{"compound": "adsorbate-free W (110) facet", "system": "surface W atom (bonded to 10 W, and to Si of the adsorbate; level with the adsorbate-free surface's top heavy atom) beside reacted Si(nPr)(OMe)3 (split into C5H13O2Si (on W) and CH3O (on W)), areal coverage of 0.67 per square nanometer", "method": "r²SCAN+rVV10", "remark": "other products may be lower", "minimum W–W bond length [Å]": 2.69, "longest W–W bond [Å]": 3.20, "substrate–adsorbate bond distance d(W–Si) [Å]": 2.52}